First-principles data

DFT (r2SCAN) predicts that the aluminum-fluorine pair (Al(Y)–F(O)) in C-type Y₂O₃ (defect charge -1, Y site with CN = 6, host d(Y–O) = 2.25–2.33 Å) has a Bader charge on a single Y atom at 3.6 Å from the defect centre of 2.21 e, a Bader charge on a single Y atom at 3.7 Å from the defect centre of 2.20 e, an avg. Bader charge (2 O sites, 3.8 Å from defect center) of -1.47 e, a Bader charge on a single O atom at 4.1 Å from the defect centre of -1.47 e, a Bader charge on a single Y atom at 4.1 Å from the defect centre of 2.11 e and a Bader charge on a single Y atom at 4.3 Å from the defect centre of 2.09 e.